Simulation summary

Sc2RhGa3 [Fmmm]
functional: r²SCAN
average Bader volume per Sc atom: 11.2 Å^3
average Bader volume per Rh atom: 23.2 Å^3
average Bader volume per Ga atom: 19.0 Å^3

CaMnIn4S8 [R3m]
functional: r²SCAN
average Bader volume per Ca atom: 14.9 Å^3
average Bader volume per Mn atom: 11.8 Å^3
average Bader volume per In atom: 16.8 Å^3
average Bader volume per S atom: 29.6 Å^3